Calculated properties

[PBEsol] CuInP2Se6, nanosheet, uniaxial strain εxx = -2%, x ∥ shortest lattice vector (remark: doubtful: the cell may not be fully relaxed): mean distance to the nearest neighbour = 2.294 Å, height between the outermost atoms = 3.398 Å, shortest distance from Se to its first shell of neighbours = 2.197 Å, longest distance from Se to its first shell of neighbours = 2.206 Å, transverse strain in the plane = 0.761 %
[PBEsol] B2PN, nanosheet, biaxial in-plane strain ε = -3%: mean distance to the nearest neighbour = 1.516 Å, height between the outermost atoms = 0.000 Å, shortest distance from B to its first shell of neighbours = 1.419 Å, longest distance from B to its first shell of neighbours = 1.496 Å
[PBEsol] tetragonal YReSi (space group P4/nmm, tetragonal), lattice fixed to that of YMnSi: mean distance to the nearest neighbour = 2.631 Å, mean distance from the Re site to its 4 nearest neighbours = 2.508 Å
[r²SCAN] tetragonal Hf8N5 (space group P-4m2, tetragonal), uniaxial strain ∥ [001]: +3.6%, transverse dimensions constant: mean distance to the nearest neighbour = 2.230 Å, shortest distance from Hf to its first shell of neighbours = 2.197 Å, longest distance from Hf to its first shell of neighbours = 2.442 Å
[PBEsol] orthorhombic Cs2MnS2 (space group Ibam, orthorhombic), uniaxial strain ∥ [001]: +1.5%, transverse dimensions constant: mean distance to the nearest neighbour = 2.864 Å, shortest distance from Cs to its first shell of neighbours = 3.529 Å, longest distance from Cs to its first shell of neighbours = 4.024 Å
[PBEsol] monoclinic Cd3MgSn2O8 (space group Pm, monoclinic), +2% biaxial (100) strain at constant perpendicular cell length: mean distance to the nearest neighbour = 2.130 Å, shortest distance from Cd to its first shell of neighbours = 2.230 Å, longest distance from Cd to its first shell of neighbours = 2.618 Å
[PBEsol] cubic LuTe (space group Fm-3m, cubic), lattice fixed to that of LuSe: mean distance to the nearest neighbour = 2.774 Å, mean distance from the Te site to its 6 nearest neighbours = 2.774 Å
[PBEsol] trigonal ordered In0.75Ga0.25Sb (space group P3m1, trigonal), +4.5% biaxial (0001) strain at constant perpendicular cell length: mean distance to the nearest neighbour = 2.830 Å, shortest distance from In to its first shell of neighbours = 2.872 Å, longest distance from In to its first shell of neighbours = 2.888 Å
[PBE] tetragonal ZrGeTe (space group P4/nmm, tetragonal), lattice fixed to that of ZrSnTe: mean distance to the nearest neighbour = 3.003 Å, mean distance from the Ge site to its 8 nearest neighbours = 2.947 Å
[PBE] anti-CdI2-type Ti2O (space group P-3m1, trigonal), -4.5% biaxial (0001) strain at constant perpendicular cell length: mean distance to the nearest neighbour = 2.101 Å, shortest distance from O to its first shell of neighbours = 2.101 Å, longest distance from O to its first shell of neighbours = 2.101 Å
[rev-vdW-DF2] tetragonal InFePBr (space group P4mm, tetragonal), lattice fixed to that of InScPBr: mean distance to the nearest neighbour = 2.707 Å, mean distance from the Fe site to its 4 nearest neighbours = 2.566 Å
[PBEsol] HfVSe4, nanosheet: mean distance to the nearest neighbour = 2.536 Å, height between the outermost atoms = 3.220 Å, lattice constant a = 3.510 Å, lattice constant b = 6.098 Å, mean distance from the Se site to its 3 nearest neighbours = 2.570 Å
[PBE] Cd2ZnTe3 (space group Cm), +1% uniaxial strain along [001], other dimensions held: mean distance to the nearest neighbour = 2.765 Å, shortest distance from Zn to its first shell of neighbours = 2.702 Å, longest distance from Zn to its first shell of neighbours = 2.752 Å
[PBE] CdSnO2, nanosheet, lattice fixed to that of PbSnO2: mean distance to the nearest neighbour = 2.140 Å, height between the outermost atoms = 2.001 Å, mean distance from the Cd site to its 4 nearest neighbours = 2.259 Å
[PBEsol] hexagonal TaN (space group P-6m2, hexagonal), lattice fixed to that of VN: mean distance to the nearest neighbour = 2.048 Å, mean distance from the Ta site to its 6 nearest neighbours = 2.048 Å
[PBEsol] trigonal Al2Cu (space group P-3m1, trigonal), +2% biaxial (0001) strain at constant perpendicular cell length: mean distance to the nearest neighbour = 2.562 Å, shortest distance from Al to its first shell of neighbours = 2.562 Å, longest distance from Al to its first shell of neighbours = 2.889 Å
[r²SCAN] monoclinic ordered Zr0.75Ti0.25Si (space group Pm, monoclinic), uniaxial strain ∥ [010]: -3%, transverse dimensions constant: mean distance to the nearest neighbour = 2.533 Å, shortest distance from Si to its first shell of neighbours = 2.395 Å, longest distance from Si to its first shell of neighbours = 2.958 Å
[LDA] cubic SrSe (space group Fm-3m, cubic), shear strain of +2.4% between the [001] and [110] directions: mean distance to the nearest neighbour = 3.067 Å, shortest distance from Sr to its first shell of neighbours = 3.067 Å, longest distance from Sr to its first shell of neighbours = 3.068 Å
[PBE] hexagonal ZrWB4 (space group P-6m2, hexagonal), shear strain of +1.8% between the [1-100] and [0001] directions: mean distance to the nearest neighbour = 1.979 Å, shortest distance from B to its first shell of neighbours = 1.770 Å, longest distance from B to its first shell of neighbours = 1.866 Å
[PBEsol] L12 FeNi3, uniaxial strain ∥ [111]: +1.5%, transverse dimensions constant: mean distance to the nearest neighbour = 2.466 Å, shortest distance from Ni to its first shell of neighbours = 2.466 Å, longest distance from Ni to its first shell of neighbours = 2.491 Å
[r²SCAN] orthorhombic W2MoSi6 (space group C222, orthorhombic), +1.6% biaxial (100) strain at constant perpendicular cell length: mean distance to the nearest neighbour = 2.592 Å, shortest distance from Mo to its first shell of neighbours = 2.601 Å, longest distance from Mo to its first shell of neighbours = 2.722 Å
[PBEsol] TiZrPTe2, nanosheet, uniaxial strain of +4.8% in the sheet plane, transverse to the shortest primitive vector, no Poisson relaxation: mean distance to the nearest neighbour = 2.650 Å, height between the outermost atoms = 6.333 Å, shortest distance from Ti to its first shell of neighbours = 2.494 Å, longest distance from Ti to its first shell of neighbours = 2.819 Å
[PBEsol] Sc2Se2Te, nanosheet, biaxial in-plane strain ε = +3.6%: mean distance to the nearest neighbour = 2.709 Å, height between the outermost atoms = 6.189 Å, shortest distance from Se to its first shell of neighbours = 2.627 Å, longest distance from Se to its first shell of neighbours = 2.627 Å
[PBEsol] rhombohedral VWC2 (space group R-3m, rhombohedral), lattice fixed to that of TaWC2: mean distance to the nearest neighbour = 2.188 Å, mean distance from the V site to its 6 nearest neighbours = 2.180 Å
[PBE+D3(BJ)] tetragonal SnOS (space group P4/nmm, tetragonal), lattice fixed to that of MoOS: mean distance to the nearest neighbour = 2.298 Å, mean distance from the Sn site to its 4 nearest neighbours = 2.127 Å
[PBE] half-Heusler ScAuSn, uniaxial strain ∥ [001]: +3%, transverse dimensions constant: mean distance to the nearest neighbour = 2.848 Å, shortest distance from Sn to its first shell of neighbours = 2.848 Å, longest distance from Sn to its first shell of neighbours = 2.848 Å
[PBEsol] monoclinic NaFeO2 (space group C2/m, monoclinic) (remark: doubtful): mean distance to the nearest neighbour = 2.086 Å
[PBE] tetragonal HfZrGe2O8 (space group I-4, tetragonal), uniaxial strain ∥ [110]: +1%, transverse dimensions constant: mean distance to the nearest neighbour = 1.857 Å, shortest distance from Zr to its first shell of neighbours = 2.151 Å, longest distance from Zr to its first shell of neighbours = 2.299 Å
[PBEsol] cubic TiB, lattice fixed to that of TiC: mean distance to the nearest neighbour = 2.147 Å, mean distance from the B site to its 6 nearest neighbours = 2.147 Å
[PBE+D3(BJ)] monoclinic Ta2WS6 (space group Cm, monoclinic), +2.25% biaxial (001) strain at constant perpendicular cell length: mean distance to the nearest neighbour = 2.443 Å, shortest distance from W to its first shell of neighbours = 2.433 Å, longest distance from W to its first shell of neighbours = 2.436 Å
[PBEsol] rhombohedral ScInGa2O6 (space group R3, rhombohedral), +1.5% biaxial (0001) strain at constant perpendicular cell length: mean distance to the nearest neighbour = 1.999 Å, shortest distance from Sc to its first shell of neighbours = 2.066 Å, longest distance from Sc to its first shell of neighbours = 2.207 Å
[PBEsol] tetragonal BaFe2TiO6 (space group P4/mmm, tetragonal), lattice fixed to that of BaFe2ZrO6 (remark: doubtful): mean distance to the nearest neighbour = 2.006 Å, mean distance from the Ti site to its 12 nearest neighbours = 2.517 Å